First-principles data

When CoAg in P4/mmm (constrained to the CoPt lattice) is calculated with SCAN, the net spin moment is 0.94 μB per atom.
We ran PBEsol on Nb3AsP2 in C2 ((100)-plane biaxial strain: +2.4%) and found that its energy relative to the unstrained structure is 19.95 meV per atom and its average of the two in-plane principal stresses (tension taken as positive) is 7.930 GPa.